Simulation summary

(001) face of silicon (2×1 structure, rest of the surface covered with H), band of the bend of SiH bonded to Cl and two Si (mixed with the wag of SiH2 bonded to two Si; the lower in wavenumber of 2 such; one mode per cell) at the reacting site before the step Cl* + H* → HCl(g) (with one atom from each of two neighbouring top atoms that aren't dimerised (SiH-Cl and SiH-H); each site atom also has an outer H), 2.4 nm² supercell
functional: rev-vdW-DF2
remark: not checked against measurements
out-of-plane IR intensity per cell: 0.0 km/mol

amorphous SiN:H containing 20 at.% hydrogen (modeled as Si44N62H26), reaction Si-H + HF → Si-F + H2 of one molecule with one Si-H bond, a single 1.49 Å bond taken as typical, Si under attack has 1 Si–H and 3 Si–N bonds, leaving H is bonded to 1 Si
functional: r2SCAN on r2SCAN+rVV10 geometries
remark: barely checked against measurements; the glass is a bond-switching model; probably about 0.2 eV too low, to judge by coupled cluster on molecules
E(TS) − E(free molecule) − E(empty glass): 1.52 eV
E_TS − E(lowest state of the molecule beside the bond): 1.91 eV

layered hexagonal (held flat) Al0.75Sc0.25N with Ti on 18.8% of the cation sites and compensating vacancies on 6.25% of the cation sites, stress-free, one quasi-random Al24Sc12Ti9N48 cell
functional: DFT (PBEsol)
remark: the same calculation in HSE06 missed its lab check
calculated band gap (counting any defect levels): 1.06 eV

second transition state in the aqueous cleavage of the Si-N bond of Si(NH2)3-NHSiH3 (a cluster model of silicon nitride) by water (helped by NH4⁺), 3 further explicit waters, etchant at 1 mol/L, associative path; at this point: H transfer
functional: B3LYP-D4/C-PCM
Si(central)–N(leaving) bond length: 1.761 Å
magnitude of the unstable-mode frequency: 955 cm^-1

amorphous HfO2 with 6.7 OH per nm², (cyclopentadienyl)tris(dimethylamido)hafnium adsorbed on a full inhibitor layer of 2,2,6,6-tetramethyl-3,5-heptanedione (enol) (bound by Hthd + OH* → C11H19O2* + H2O; 1.7 per nm²), 1.19 nm² cell
functional: transition-state theory on HSE06-D3(BJ)//r2SCAN+rVV10
remark: not checked against measurements; one patch of a glass that a learned potential made; with estimated vibrations
Arrhenius E_des for intact molecular desorption at 250 °C: 0.67 eV
log10 of the rate coefficient for molecular desorption in s⁻¹ at 150 °C: 11.1
log10 of the rate coefficient for molecular desorption in s⁻¹ at 250 °C: 12.6

alpha-quartz SiO2, Li interstitial, charge 0, spin 1/2, about C1 symmetry, nucleus: Li with 4 O at 1.82 to 2.03 Å and 1 Si at 2.58 Å, part of the defect, 2.68 Å from the atom with the most spin
functional: HSE06 hybrid DFT
remark: this charge is never the stable one; its structure isn't quite that of the measured centre
smallest-magnitude principal value of the ⁷Li hyperfine tensor: 1.52 MHz
intermediate-magnitude principal value of the ⁷Li hyperfine tensor: 2.22 MHz
A(⁷Li) principal value (largest in magnitude): 4.42 MHz

O-deficient orthorhombic Pca2_1 Hf0.5Zr0.5O2 with uncompensated vacancies on 1.56% of the O sites, stress-free, Hf16Zr16O63 SQS supercell, one configuration
functional: r2SCAN+rVV10
effective number of nearest neighbors of Hf: 6.8
average bond distance of Hf to its bonded neighbors: 2.133 Å
effective number of nearest neighbors of Zr: 6.5
average bond distance of Zr to its bonded neighbors: 2.143 Å
effective number of nearest neighbors of O: 3.4
average bond distance of O to its bonded neighbors: 2.136 Å

gaseous ZnFCl, name: chlorofluorozinc
functional: ωB97M-V//ωB97X-D3(BJ)
weight of Zn-centered 4s orbitals in the relaxed anion's excess-electron orbital: 59 %
weight of Cl-centered 3p orbitals in the relaxed anion's excess-electron orbital: 12 %
weight of F-centered 2p orbitals in the relaxed anion's excess-electron orbital: 7 %
fraction of the relaxed anion's excess-electron orbital outside the occupied free-atom shells: 19 %
r_rms (added-electron orbital, anion at its optimized geometry): 2.0 Å

a-In-Zn-O (cation ratio In:Zn = 1:2), O atom (bonded to 1 In and 3 Zn at 1.94 to 2.10 Å), pristine structure from quench run 2
functional: r2SCAN with semicore states
remark: such values missed their lab check; a learned potential made the glass
¹⁷O NMR quadrupolar coupling parameter C_Q: 2.14 MHz

metathesis reaction HfF4 + AlI3 → HfF3I + AlFI2 in the gas phase
functional: collision-limit rate theory on PBE0-D3(BJ)//ωB97X-D3(BJ)
remark: not checked against measurements; no saddle was found, and the real rate may be far lower; the pair may be trapped as a complex
common logarithm of an upper bound on the second-order rate coefficient in cm³ molecule⁻¹ s⁻¹ at 100 °C in the infinite-pressure limit: -10.1
common logarithm of an upper bound on the second-order rate coefficient in cm³ molecule⁻¹ s⁻¹ at 200 °C in the infinite-pressure limit: -9.9
common logarithm of an upper bound on the second-order rate coefficient in cm³ molecule⁻¹ s⁻¹ at 300 °C in the infinite-pressure limit: -9.8
common logarithm of an upper bound on the second-order rate coefficient in cm³ molecule⁻¹ s⁻¹ at 400 °C in the infinite-pressure limit: -9.7

Si2N2O (space group Cmc2_1, #36), vacancy on the O sublattice adjacent to a vacancy on the Si sublattice, charge -1, spin 1/2, about C1 symmetry, nucleus: N with 2 Si at 1.63 Å, 3.05 Å from the atom with the most spin
functional: HSE06 hybrid DFT
¹⁴N A-tensor eigenvalue of smallest magnitude: 8.55 MHz
¹⁴N principal hyperfine coupling constant (middle by magnitude): 8.63 MHz
¹⁴N HFC tensor principal value of greatest magnitude: 14.6 MHz
core-polarization correction to the ¹⁴N Fermi-contact hyperfine coupling: -1.70 MHz

gaseous PtO3⁺, doublet, cation of: platinum trioxide
functional: ωB97X-D3(BJ)
Pt partial atomic charge (Hirshfeld): 1.02 e
charge on each oxygen atom by Hirshfeld partitioning: -0.01 e
spin population (Hirshfeld) of the platinum atom: 0.17
lowest Hirshfeld atomic spin density among the O atoms: -0.80
maximum Hirshfeld spin population on a single O atom: 0.81

In2O3:Cl (Ia-3, [Cl] = 9.5×10²⁰ cm⁻³, 2.08% of O sites), periodic dopants in charge state q = 0, undoped lattice parameters from r2SCAN, w/o SOC
functional: TASK on r2SCAN geometries
remark: not checked against measurements
Fermi velocity relative to that of the undoped band, corrected for supercell zone folding: 1
spectral weight of the unfolded band at the Fermi surface: 98 %
Cl contribution to the band at the Fermi level: 0.9 %
host band weight on the substitution site before doping (at the Fermi surface): 0.9 %

alpha-Ti2Be17, r2SCAN-relaxed structure
functional: PBEsol + Boltzmann transport with a constant mean free path
remark: the same calculation in r2SCAN missed its lab check
effective carrier density derived from the magnitude of the averaged Hall coefficient at 295 K: 2.36 ×10²² cm⁻³
Hall mobility at 295 K divided by the mean free path in nm: 1.51 cm² V⁻¹ s⁻¹

self-trapped-hole peroxide state (q = +2) in amorphous InGaZnO4 quenched at 270 K/ps, on atoms within a few Å of an O site at the top of the valence band, originally bonded to Zn at 1.84 Å, Ga at 1.89 Å, Zn at 1.92 Å
functional: r2SCAN meta-GGA
remark: a learned potential made the glass; not checked against measurements, and a related check on crystals missed; a single hole may be bound too weakly; one site in one model; the holes would rather be in the valence band
(2+/+) CTL below the CBM: 1.58 eV
(2+/+) CTL above the VBM: -0.17 eV

gas-phase dissociative ionization e⁻ + Ru(CO)2(PMe3) → Ru(CO)(PMe3) + CO⁺ + 2 e⁻
functional: B2GP-PLYP-D3(BJ)//ωB97X-D3(BJ)
remark: not checked against measurements; a ground state's spin is unsure
0 K thermochemical threshold energy: 16.00 eV